free-standing (110) slab of monoclinic (P21/c) ZrO2 with 8 cation layers, with 3 adsorbed H2O per face in a 39 Å² surface unit cell
functional: LDA on r²SCAN+rVV10 geometries
remark: not checked against measurements; sensitive to the arrangement of H
magnitude of the difference between its faces' vacuum levels: 0.01 eV